Computed values

Calculations on the fourth transition state in the aqueous cleavage of the Si-N bond of Si(NH2)(OH)2-N(SiH3)2 (a cluster model of silicon nitride) by HF2⁻ (3 further explicit waters, etchant at 1 mol/L, associative path; at this point: Si-N breaks) with B3LYP-D4/C-PCM yield a length of the Si–N bond to the leaving group of 2.576 Å and a modulus of the imaginary frequency ω_i of 85 cm^-1.
With PBE0-D3(BJ), we obtain for gaseous Si(CH3)3(N(C(CH3)(NCH(CH3)2))(CH(CH3)2)) a Si–N distance of 1.79 Å, a minimum Si–C bond length of 1.870 Å and a longest Si-C bond length of 1.89 Å.